Simulation summary

* indium zinc oxide (amorphous, 1 In per 2 Zn), O atom (bonded to 2 In and 2 Zn; 3.72 Å from the defect) at interstitial H (charge +1; as a hydroxyl; nearest metals Zn at 2.3 Å, Zn at 2.5 Å, In at 2.7 Å, In at 2.7 Å and In at 2.7 Å): LAK on r2SCAN geometries (remark: such values missed their lab check; a learned potential made the glass) quadrupole coupling C_Q of ¹⁷O 4.54 MHz
* the intermediate in the aqueous cleavage of the Si-O bond of Si(CH3)2(OH)-OH (a cluster model of a low-k organosilicate) by acid hydrolysis with H3O⁺, 3 further explicit waters, etchant at 1 mol/L, associative path; at this point: adduct: ωB97M-V/SMD//B3LYP-D4 Si-O Wiberg bond order (bond to the leaving group) 0.40, intrinsic atomic orbital charge on the central Si 1.66 e, intrinsic atomic orbital charge on the leaving O -0.69 e
* one extra H2O molecule (intact or dissociated into two OH groups) in amorphous In-Ga-Zn-O (In:Ga:Zn = 1:2:1), μe at the CBM, H2O(g) reference: HSE06 (relaxed in HSE06) (remark: a learned potential made the glass; not checked against measurements, and a related check on crystals missed; without dispersion) standard deviation over sites beside voids of the formation energy (charge 0, as two hydroxyls) 0.33 eV, standard deviation over sites beside voids of the formation energy (charge 0, as a whole molecule) 0.23 eV
* clean In0.5Ga0.5As(110), C atom (bonded to H and 2 C; one of 3 alike) of intact adsorbed pyridine, surface coverage 0.69 nm⁻²: r2SCAN ΔSCF on r2SCAN+rVV10 geometries (remark: its lab check passed, but had no case like this; the alloy is an ordered stand-in; less sure, as electrons probably drifted into a level that the hole pulls down) core-level C 1s binding energy (from the vacuum level of the adsorbate-free surface, calibrated to one measured line) 290.31 eV
* clean AlN(000-1) surface with aluminum adatoms in a (2×2) arrangement, reaction Al(CH3)3(g) → Al(CH3)2* + CH3* (dissociative adsorption; Al(CH3)2 goes to the N rest atom and CH3 to the Al adatom) at an adatom and the nearest rest atom (bare Al and bare N), surface supercell of 1.00 nm²: RPBE//r2SCAN+rVV10 (remark: r2SCAN+rVV10 missed its lab check on barriers; other bonds change too) reverse barrier 2.54 eV
* beta-gallia, P incorporated on the O sublattice (P_O), O site in a shell of 3 Ga, mean radius 1.91 Å, charge states +3 and +2 with net moments of 0 μB and 1 μB respectively, the +3 state being metastable: DD-r2SCAN (remark: it has rearranged away from the named sites; a lower electronic state was found; one charge is never the lowest (negative U); from an extrapolated curve; such values missed their lab check) relaxation energy (charge +2, from the geometry of charge +3) 2.21 eV
* hexagonal La2O3 (P-3m1), Y on La's site next to interstitial O, charge -1, spin 1/2, about Cs symmetry, nucleus: La with 7 O at 2.38 to 2.84 Å, 3.55 Å from the atom with the most spin, mean of 2 alike: hybrid DFT (HSE06) (remark: this charge is never the stable one; the isotropic part lacks core polarization) isotropic ¹³⁹La hyperfine coupling a -11.4 MHz, axial ¹³⁹La hyperfine coupling b (A∥ = a + 2b) 1.25 MHz
* the reaction SiF3CH3* → CH3* + SiF3* on Mo/Si-terminated tetragonal MoSi2(110): harmonic transition-state theory on RPBE//rev-vdW-DF2 (remark: DFT didn't follow the whole path; the reactant is unbound in this method, so this means little) log10 of the forward rate constant in s⁻¹ (200 °C) -2.0, log10 of the forward rate constant in s⁻¹ (300 °C) 0.3, log10 of the forward rate constant in s⁻¹ (400 °C) 1.9
* a free film of body-centred tetragonal (P42/mnm) ZnO, with water at a chemical potential of -1.5 eV from a free molecule's energy at 0 K, from bulk and surface energies alone: r2SCAN on r2SCAN+rVV10 geometries (remark: the same calculation in r2SCAN+rVV10 missed its lab check; rough under about 2 nm) thickness below which it is more stable than the wurtzite (P63mc) phase (at that phase's density) 1.6 nm
* reaction Pt(CO)* → Pt* + CO* on Si-terminated PtSi(011) (axes b < a < c) precovered with 12.7 Pt per nm², A = 1.58 nm²: RPBE//rev-vdW-DF2 (remark: the layer has a lower arrangement that the search missed; the barrier may be too high, as the path starts above the reactants' lowest state; the surface itself rearranges; counts from the reactant's rearranged layer; the top may be too high, as its layer is in a higher form than the reactant's; the layer is metastable) energy of the transition state less that on the clean surface, both relative to the gas -0.89 eV
* bare (100)-oriented Cu, band of the rock of CH3 bonded to Si (the lower in wavenumber of 2 such; 3 modes per cell) at the reacting site after the step SiMe3(NMe2) → SiMe3* + NMe2*, simulation cell of 1.0 nm²: r2SCAN+rVV10 (remark: not checked against measurements; the product may have lower forms) infrared intensity (per cell, field normal to the surface) 0.3 km/mol
* GaAl7N8 (Cm), Pt on Ga's site, an ordered alloy: r2SCAN with HSE06 band edges (remark: a charge may not be stable) highest stable charge 3 e
* SiH2Cl adsorbed on Ru/Si-terminated CsCl-type RuSi(110) precovered with 12.3 F per nm², A = 0.97 nm²: rev-vdW-DF2 (remark: the surface itself rearranges; the layer rearranges into a lower form than its reference; an adsorbed state may be short-lived; the layer has a lower arrangement that the search missed; may include a further rebuilding of the surface) net Bader charge on the adsorbate 0.29 e, work function change on adsorption -0.31 eV, highest harmonic wavenumber of the adsorbate 2209 cm-1
* clean α-Al2O3(0001), Cl atom (bonded to Sn; one of 2 alike) of intact adsorbed SnCl4, surface coverage 0.73 nm⁻²: PBEsol ΔSCF on r2SCAN+rVV10 geometries (remark: not checked against measurements; partly dissociated, with a bond stretched by over 18%; at best metastable, as a reacted form is lower) core-level Cl 2p3/2 binding-energy shift (relative to Cl bonded to Sn in gaseous SnCl4) -3.13 eV
* initially clean Ag(111) after adsorption of 20.8 F atoms per nm², cell area 0.86 nm²: r2SCAN+rVV10 (remark: a rebuilt layer, which a real surface needn't reach; from a provisional projection) mean F-Ag ICOHP (added F bonded to 6 Ag, with at least one of those over 0.6 Å above it) -0.48 eV, mean F-Ag bond order ICOBI (added F bonded to 6 Ag, with at least one of those over 0.6 Å above it) 0.06
* monoclinic hafnium dioxide (P21/c, #14), Lu-Ti pair (Lu_Hf–Ti_Hf), charge 0, spin 1/2, about C1 symmetry, nucleus: Ti with 7 O at 1.82 to 2.24 Å, part of the defect, 2.08 Å from the atom with the most spin: r2SCAN on HSE06 geometries (remark: not checked against measurements) quadrupole coupling eQVzz/h of ⁴⁷Ti 21.1 MHz
* gaseous ReF, name: rhenium monofluoride: binary-encounter-Bethe (BEB) theory on G0W0 levels//ωB97X-D3(BJ) (remark: not checked against measurements; a ground state's spin is unsure) electron-impact ionization rate coefficient (Maxwellian electrons, kT = 2 eV) 6.7e-16 m³/s, electron-impact ionization rate coefficient (Maxwellian electrons, kT = 3 eV) 3.7e-15 m³/s, electron-impact ionization rate coefficient (Maxwellian electrons, kT = 5 eV) 1.7e-14 m³/s, electron-impact ionization rate coefficient (Maxwellian electrons, kT = 10 eV) 6.8e-14 m³/s
* zinc blende ZnS with Ca on 4.17% of the cation sites, stress-free, one quasi-random Zn46Ca2S48 cell: DFT (PBEsol) (remark: not checked against measurements) lattice constant a 5.391 Å
* C on Si's site with added F near the interface of nitrided SiO2 on the polar faces of 4H-SiC, 3.2 Å inside 4H-SiC at interface 1 with nitrided SiO2 (Si face, (0001)): DFT (r2SCAN) (remark: one site in one model; the same calculation in HSE06 missed its lab check) transition level above valence band of 4H-SiC (0/-1) 2.06 eV
* near-interfacial H_i defect in the a-SiO2/single-layer MoS2 heterostructure, 0.4 Å inside 1L MoS2 from interface #1, 1 O neighbours at charge +1, 1 S neighbours at charge -1: HSE06+D3(BJ) (remark: one site in one model; this method missed its lab check) transition level above valence band of monolayer MoS2 (0/-1) 1.88 eV, transition level below conduction band of monolayer MoS2 (0/-1) 0.24 eV, transition level above valence band of amorphous SiO2 (0/-1) 4.58 eV, transition level below conduction band of amorphous SiO2 (0/-1) 2.89 eV
* the gas-phase oxidative addition CoCl2 + CH4 → CoH(CH3)Cl2: transition-state theory with Eckart tunneling on ωB97M-V//ωB97X-D3(BJ) (remark: this method missed its lab check on rates; needs a change of spin, so may be far slower; may be far slower at low pressure) log10 of the reaction probability per collision (100 °C, doublet path, high-pressure limit) -37.3, log10 of the reaction probability per collision (200 °C, doublet path, high-pressure limit) -30.1, log10 of the reaction probability per collision (300 °C, doublet path, high-pressure limit) -25.3, log10 of the reaction probability per collision (400 °C, doublet path, high-pressure limit) -21.9
* clean GaN(10-10) surface, ordered monolayer of the sulfonic acid C12H26O3S (R-SO3H → RSO3* + H*, R = dodecyl, H* on a surface anion), molecular coverage 2.43 nm⁻², 2 per periodic cell: rev-vdW-DF2 (remark: this kind of calculation missed its lab check; such tilts were far too large) mean tilt of the tails from the surface normal 63.5 degrees
* Sc at the coincidence interface between Cu(111) and bcc Ta(110), area per solute 0.78 nm², surface cell ratio 14:10, relative rotation 10.2°, residual Ta strain 3.1% / -2.7%: DFT (r2SCAN) (remark: this method missed its lab check; an idealized interface, with no sites tried inside the Ta; the conductor would break within itself first) Rice-Wang change in the work of separation per solute atom (negative if embrittling) (solute on the Ta fracture surface) 0.29 eV, change in the work of separation per area (solute on the Ta fracture surface) 0.06 J/m²
* w-indium(III) nitride, La incorporated on the In sublattice (La_In), charge q = 0, n_def = 1×10²⁰ cm⁻³: r2SCAN + T-matrix and Boltzmann transport (remark: this method missed its lab check) lattice thermal conductivity at 300 K (perpendicular to c) 67.0 W/(m K), lattice thermal conductivity at 300 K (along c) 68.6 W/(m K)
* Sn on Ga's site near the interface of amorphous HfO2 on amorphous InGaZnO4, 1.2 Å into the amorphous InGaZnO4 from interface 1: DFT (r2SCAN) (remark: one site in one model; one charge is only metastable; the glass itself may hold the carrier; includes a wider rearrangement of the stack; the same calculation in HSE06 missed its lab check) transition level above valence band of amorphous InGaZnO4 (0/-1) 1.56 eV
* bare bixbyite Y2O3(111), F atom (bonded to 3 Y of the surface) of reacted MoF6 (split into F5Mo (on O and Y) and F (on Y)), coverage 0.52 per nm²: r2SCAN ΔSCF on r2SCAN+rVV10 geometries (remark: not checked against measurements; other products may be lower) core-level F 1s binding-energy shift (relative to F bonded to Mo in gaseous MoF6) -4.43 eV, initial-state part of the F 1s shift (relative to F bonded to Mo in gaseous MoF6) -3.62 eV, final-state (screening) part of the F 1s shift (relative to F bonded to Mo in gaseous MoF6) -0.81 eV
* amorphous SiO2 on an amorphous InGaZnO4 substrate (structural model 2), In atom (bonded to 4 O at 2.07 to 2.25 Å and 1 N at 2.09 Å; bonded to the added N; 1.6 Å into the amorphous InGaZnO4 from the interface) at an O vacancy with 2 N in place of 2 O beside it (charge 0; 1.3 Å into the amorphous InGaZnO4 from the interface) in a stack: HSE06 ΔSCF (remark: atoms' shifts narrowly missed their lab check; one small model of the interface; includes a wider rearrangement of the stack; atoms move off their sites) core-level In 3d binding-energy shift (relative to the same atom without the defect) 0.16 eV
* bilayer of H-WSeTe (Se-W-Te from the bottom) midway between AbA BcB and AbA CaC stacking, sites labeled bottom to top, uppercase for anions and lowercase for cations: r2SCAN+rVV10 (remark: not checked against measurements) energy relative to AbA BcB stacking 19.21 meV per unit cell, interlayer spacing between the facing atomic planes 3.539 Å, electrostatic potential step (vacuum above minus below) 1394.8 mV
* zinc-blende BP (F-43m), O on P's site, charge -1, O relaxed off the site: r2SCAN + T-matrix (remark: not checked against measurements) lowest resonant phonon-scattering frequency (sharp or broad, from the scattering phase shifts) 5.8 THz
* reaction Si2Cl6* → 2 SiCl3* on Co/Si-terminated CoSi(100) precovered with 20.5 Co per nm², A = 1.17 nm²: RPBE//rev-vdW-DF2 (remark: it may split as it lands; the path may rise further; only an estimate, as no saddle converged; further bonds break past the saddle; the reactant is unbound in this method, so this means little) activation barrier from the adsorbed reactant 0.03 eV
* rutile SnO2 (P42/mnm), Ni on Sn's site, charge -2, spin 1, about D2h symmetry, nucleus: Ni with 6 O at 2.08 to 2.09 Å, part of the defect and with the most spin: PBEsol on HSE06 geometries (remark: transition-metal guests' couplings missed their lab check; not a gapped ground state in this method; the orbital term is left out, and may be large) axial ⁶¹Ni hyperfine coupling b (A∥ = a + 2b) 2.76 MHz
* reaction Ni(CH2CHCH2)(Cp)* + H* → Ni(CH2CHCH2)* + CpH* on Si-terminated NiSi2(111) precovered with 5.2 H per nm², A = 1.15 nm²: harmonic transition-state theory on RPBE//rev-vdW-DF2 (remark: the barrier may be too high, as the path starts above the reactants' lowest state; the barrier may be too low, as DFT didn't follow the whole path; a lower path may have been missed; DFT didn't follow the whole path; may be too fast, as any rise to the separated fragments isn't counted) log10 of the forward rate constant in s⁻¹ (200 °C, per site at unit coverages) -0.4, log10 of the forward rate constant in s⁻¹ (300 °C, per site at unit coverages) 2.0, log10 of the forward rate constant in s⁻¹ (400 °C, per site at unit coverages) 3.8